* tetragonal GeInSi in #139: r2SCAN meta-GGA V/N 22 Å³/atom
* MnCoNiSi in F-43m: r2SCAN meta-GGA formation energy from the elements -0.5 eV/atom
* orthorhombic Fe2Rh in #65: r2SCAN meta-GGA maximum on-site magnetic moment 3.28 μ_B, magnetization 2.12 T, Fermi-level spin polarization magnitude 20 %, energy by which FM order is favored over the best competing order 120 meV per magnetic atom
* monoclinic AgFe2NaS4 in #4: HSE06 hybrid DFT calculated band gap 2.2 eV